{"compound": "gaseous InMe(OSiH3)", "system": "name: methyl(siloxo)indium", "method": "ωB97M-V//ωB97X-D3(BJ)", "In 5s character of the vertically ionized orbital [%]": 34, "In 5p character of the vertically ionized orbital [%]": 25, "C 2p character of the vertically ionized orbital [%]": 20, "O 2p character of the vertically ionized orbital [%]": 9, "weight of the vertical-ionisation hole orbital outside the span of the occupied free-atom shells [%]": 6, "root-mean-square radius of the orbital emptied on vertical ionisation [Å]": 2.0}
{"compound": "gaseous InF2", "system": "name: indium difluoride", "method": "ωB97M-V//ωB97X-D3(BJ)", "In 5s character of the vertically ionized orbital [%]": 56, "F 2p character of the vertically ionized orbital [%]": 25, "In 5p character of the vertically ionized orbital [%]": 13, "weight of the vertical-ionisation hole orbital outside the span of the occupied free-atom shells [%]": 5, "root-mean-square radius of the orbital emptied on vertical ionisation [Å]": 1.7}
{"compound": "gaseous InMe(OSiMe3)", "system": "name: methyl(trimethylsiloxo)indium", "method": "ωB97M-V//ωB97X-D3(BJ)", "In 5s character of the vertically ionized orbital [%]": 33, "In 5p character of the vertically ionized orbital [%]": 25, "C 2p character of the vertically ionized orbital [%]": 19, "O 2p character of the vertically ionized orbital [%]": 11, "weight of the vertical-ionisation hole orbital outside the span of the occupied free-atom shells [%]": 7, "root-mean-square radius of the orbital emptied on vertical ionisation [Å]": 2.0}